First-principles data

- orthorhombic Al2HfO5 in Cmcm, #63: r2SCAN theoretical density 5.912 g/cc, average nearest-neighbour interatomic distance 1.876 Å, lattice parameter a 3.634 Å, b-axis lattice constant 9.504 Å, c 10.16 Å, Hf–neighbour distance averaged over the 6 closest atoms 2.071 Å
- orthorhombic Cd4Hg4SSeTe6 in Pmm2, #25: r2SCAN theoretical density 6.633 g/cc, average nearest-neighbour interatomic distance 2.725 Å, lattice parameter a 9.131 Å, b-axis lattice constant 9.139 Å, c 6.386 Å, Cd–neighbour distance averaged over the 4 closest atoms 2.782 Å
- K3Ag6NbP2S12 in I222: PBE theoretical density 3.736 g/cc, average nearest-neighbour interatomic distance 2.388 Å, lattice parameter a 6.655 Å, b-axis lattice constant 8.747 Å, c 19.92 Å, P–neighbour distance averaged over the 4 closest atoms 2.072 Å
- hexagonal N6Nb2TaV3 in P-6, #174: PBEsol theoretical density 8.100 g/cc, average nearest-neighbour interatomic distance 1.970 Å, lattice parameter a 5.039 Å, c 5.628 Å, Ta–neighbour distance averaged over the 6 closest atoms 2.147 Å, Nb–neighbour distance averaged over the 6 closest atoms 2.118 Å
- BiSbSe2S in R3m: PBE+D3(BJ) theoretical density 6.572 g/cc, average nearest-neighbour interatomic distance 2.811 Å, lattice parameter a 4.038 Å, c 27.95 Å, S–neighbour distance averaged over the 3 closest atoms 2.696 Å, Se–neighbour distance averaged over the 3 closest atoms 2.909 Å
- cubic GaIn3N4 in P-43m, #215: PBE theoretical density 6.539 g/cc, average nearest-neighbour interatomic distance 2.068 Å, lattice parameter a 4.924 Å, Ga–neighbour distance averaged over the 4 closest atoms 2.001 Å, In–neighbour distance averaged over the 4 closest atoms 2.179 Å
- tetragonal BaCa2OPb in P4/mmm, #123: PBEsol theoretical density 5.620 g/cc, average nearest-neighbour interatomic distance 2.718 Å, lattice parameter a 4.956 Å, c 5.300 Å, Ba–neighbour distance averaged over the 2 closest atoms 2.650 Å, Ca–neighbour distance averaged over the 2 closest atoms 2.478 Å
- monoclinic LaNbO8ScTa in C2, #5: LDA theoretical density 6.843 g/cc, average nearest-neighbour interatomic distance 1.951 Å, lattice parameter a 6.896 Å, b-axis lattice constant 10.76 Å, c 5.008 Å, cell angle beta (conventional cell) 130.1 deg